r2SCAN+rVV10 gives the reaction Ru(dmbd)(CO)3 → Ru(dmbd)(CO)2* + CO* (dissociative adsorption; dmbd = 2,3-dimethylbutadiene) on clean (110) surface of Mo (A = 1.12 nm² per surface cell) a Bader charge of reacting Mo (TS) of 0.60 e, a Bader charge of reacting Ru (TS) of 0.57 e and a Bader charge of reacting C (TS) of 0.21 e.